rev-vdW-DF2 gives trigonal SnPb₂SeTe₂ in P3m1, trigonal a formation energy of -0.4 eV/atom. vdW-DF-C09 gives WSnS3Te in P21/m a formation energy of -0.5 eV/atom.